First-principles data

crystal	system	method	remark	activation free energy at 25 °C (largest rise from the reactants or any earlier minimum) [kJ/mol]
aqueous Sn(OH)3-OSn(OH)3 + HF2⁻ reaction (Sn–O cleavage, SnO2 cluster model)	microsolvated by 4 additional H2O, etchant at 1 M, associative route (new group binds the metal first), not the lowest identified	r2SCAN-D4/SMD//B3LYP-D4	this method missed its lab check; the metal has fewer neighbors than in many solids, so may react far more easily than its film; the metal may hold too few waters; ωB97M-V's barriers on metals are below measured ones; forms with a further bridge, which can be much lower, were left out	60.2